Calculated properties

[PBE+D3(BJ)] S4 Sn1 Te4 W3 [P3m1]: volume per atom = 21.8 A^3/atom
[PBE+D3] cubic Rb3Bi [Fm-3m]: volume per atom = 46.3 A^3/atom
[AM05] Br1 N1 Na1 Ti1 [R3m], +1.5% equibiaxial strain in (0001): volume per atom = 16.4 A^3/atom
[DFT-PBEsol] Al1 Bi1 O3 [R3m], +1.2% equibiaxial strain in (0001): volume per atom = 11.3 A^3/atom
[r2SCAN+rVV10] B1 Ga1 N2 [P-62m]: volume per atom = 11.2 A^3/atom
[SevenNet-l3i5 (machine-learned potential)] In1 Li1 O1 [P4/mmm], -0.75% equibiaxial strain in (001): volume per atom = 13.3 A^3/atom
[rigid-ion Morse (force field)] ordered Mg0.25Zn0.75O [Pm]: volume per atom = 11.7 A^3/atom
[PET-MAD-S 1.6 (machine-learned potential)] ZrTiSi4 [C2/m], -0.8% biaxial strain in the (100) plane: volume per atom = 15.3 A^3/atom